As2S2Te (R3m)
functional: MGGAC
orientationally averaged effective hole mass (harmonic average): 0.437 m_0

Hg3TeS2 (C2)
functional: r2SCAN+rVV10
orientationally averaged effective hole mass (harmonic average): 1.013 m_0

ordered CdGeAs$_{0.5}$PSb$_{0.5}$ (No. 5)
functional: r²SCAN
orientationally averaged effective hole mass (harmonic average): 0.095 m_0

Ge3Se2Te (C2/c)
functional: TASK
remark: doubtful: the gap is so narrow that the bands may be inverted
orientationally averaged effective hole mass (harmonic average): 0.024 m_0

Cs$_2$HgSiSe$_4$ (No. 121)
functional: PBEsol+D3
orientationally averaged effective hole mass (harmonic average): 0.639 m_0

ordered Y$_2$NBr$_{0.5}$Cl$_{2.5}$ (No. 8)
functional: r²SCAN
orientationally averaged effective hole mass (harmonic average): 2.610 m_0
max. Γ phonon freq. (computed cell): 603.5 cm⁻¹
ΔE$_{mix}$ vs. C2/m Y$_2$NCl$_3$ and C2/m Y$_2$NBr$_3$: -2.467 meV per atom

Sr$_3$VBiO$_8$ (No. 160)
functional: r2SCAN+D3(BJ)-ATM
remark: doubtful
orientationally averaged effective hole mass (harmonic average): 4.900 m_0

ordered Na$_{1.5}$Li$_{0.5}$Se (No. 115)
functional: r²SCAN
orientationally averaged effective hole mass (harmonic average): 0.855 m_0

Cd2Zn2TeS3 (Cm)
functional: GGA-PBEsol
remark: doubtful
orientationally averaged effective hole mass (harmonic average): 0.213 m_0

YNbO$_4$ (No. 13)
functional: GGA-PBEsol
orientationally averaged effective hole mass (harmonic average): 1.721 m_0
modulus of rigidity (Hill average): 69.51 GPa
Young's modulus E in the Hill approximation: 182.3 GPa
max. Γ phonon freq. (computed cell): 792.8 cm⁻¹
Poisson's ratio (Hill): 0.311
longitudinal sound speed in the polycrystalline material: 6.693 km/s

KMg$_2$BO$_3$Br$_2$ (No. 155)
functional: r2SCAN+D3(BJ)
orientationally averaged effective hole mass (harmonic average): 2.275 m_0

Mg6TiO8 (Fm-3m)
functional: r²SCAN
orientationally averaged effective hole mass (harmonic average): 2.018 m_0

ordered Hg$_{0.25}$Zn$_{0.75}$Se$_{0.5}$Te$_{0.5}$ (No. 8)
functional: MS0
orientationally averaged effective hole mass (harmonic average): 0.149 m_0

ordered Ba$_2$Si$_{0.5}$Ge$_{0.5}$O$_2$Se$_2$ (No. 6)
functional: r2SCAN+rVV10
remark: doubtful
orientationally averaged effective hole mass (harmonic average): 0.877 m_0

Sn$_5$PbSiO$_8$ (No. 44)
functional: r²SCAN
remark: doubtful
orientationally averaged effective hole mass (harmonic average): 1.426 m_0

Ga$_2$BiAsO$_8$ (No. 65)
functional: r²SCAN
orientationally averaged effective hole mass (harmonic average): 1.541 m_0

ordered Al$_{0.5}$Ga$_{0.5}$Sb$_{0.75}$P$_{0.25}$ (No. 35)
functional: r2SCAN+rVV10
orientationally averaged effective hole mass (harmonic average): 0.166 m_0
ΔE$_{mix}$ vs. P$\bar{4}$3m Ga$_4$Sb$_3$P and P$\bar{4}$3m Al$_4$Sb$_3$P: 3.918 meV per atom

Sb$_2$OSe$_2$ (No. 36)
functional: LDA
remark: doubtful: the gap is so narrow that the bands may be inverted
orientationally averaged effective hole mass (harmonic average): 0.485 m_0

La2YAlO6 (R-3)
functional: GGA-PBEsol
orientationally averaged effective hole mass (harmonic average): 1.397 m_0
modulus of rigidity (Hill average): 50.31 GPa
Young's modulus E in the Hill approximation: 136.2 GPa
second-order elastic constant C$_{11}$: 271.4 GPa
second-order elastic constant C$_{12}$: 120.5 GPa

SrGeP$_2$ (No. 122)
functional: r2SCAN-L
orientationally averaged effective hole mass (harmonic average): 0.373 m_0

Ba2AlTaO6 (Fm-3m)
functional: r²SCAN
remark: doubtful
orientationally averaged effective hole mass (harmonic average): 1.229 m_0

Cu2SiS2Te (Imm2)
functional: GGA-PBEsol
orientationally averaged effective hole mass (harmonic average): 0.292 m_0
modulus of rigidity (Hill average): 34.43 GPa
Young's modulus E in the Hill approximation: 90.33 GPa
Poisson's ratio (Hill): 0.312
longitudinal sound speed in the polycrystalline material: 5.071 km/s

Cu3PO4 (P-3m1)
functional: r²SCAN
remark: doubtful
orientationally averaged effective hole mass (harmonic average): 2.547 m_0

HgPSeS$_2$ (No. 12)
functional: LMBJ
orientationally averaged effective hole mass (harmonic average): 0.998 m_0

Ga4P2AsSb (Pmm2)
functional: HISS
remark: doubtful
orientationally averaged effective hole mass (harmonic average): 0.202 m_0

Cd$_3$Zn$_3$S$_2$Se$_4$ (No. 156)
functional: optB86b-vdW+U
orientationally averaged effective hole mass (harmonic average): 0.298 m_0

B$_4$NP$_2$As (No. 160)
functional: r²SCAN
remark: doubtful: the gap is so narrow that the bands may be inverted
orientationally averaged effective hole mass (harmonic average): 0.284 m_0

InAl$_2$CNO (No. 166)
functional: TASK
orientationally averaged effective hole mass (harmonic average): 0.588 m_0

ScGaTe$_3$ (No. 36)
functional: r2SCAN+D3(BJ)
orientationally averaged effective hole mass (harmonic average): 0.310 m_0

BaIn$_2$TeSe$_3$ (No. 5)
functional: GGA-PBEsol
orientationally averaged effective hole mass (harmonic average): 0.783 m_0
modulus of rigidity (Hill average): 15.33 GPa
Young's modulus E in the Hill approximation: 38.62 GPa
max. Γ phonon freq. (computed cell): 225.7 cm⁻¹
ΔE$_{mix}$ vs. I422 BaIn$_2$Te$_4$ and I422 BaIn$_2$Se$_4$: 10.49 meV per atom
Poisson's ratio (Hill): 0.260

HHgCl3 (P-1)
functional: r2SCAN+D4
orientationally averaged effective hole mass (harmonic average): 1.781 m_0

LiBa$_2$AgAs$_2$ (No. 187)
functional: LDA
orientationally averaged effective hole mass (harmonic average): 0.086 m_0